Simulation summary

Crystal  Space group  Case  experiment  Method  Remark  Calculated energy gap [eV]
HNSr  I4mm  (110) surface plane, film thickness 7.9 Å  -  DFT-HSE06  doubtful: the cell's symmetry or starting geometry may have kept it from a lower structure  1.6
BeTlCl3  C2/m  (110) surface, 13.6 Å film  -  DFT-HSE06  -  5.5
GaN (gallium mononitride)  P-6m2  -  GaN (hexagonal, P63mc): band gap = 3.44 eV (298 K)  DFT-HSE06  -  2.6
S4SnTe  Pmn2_1  2D sheet, 4 ML  -  DFT (LDA)  -  0.6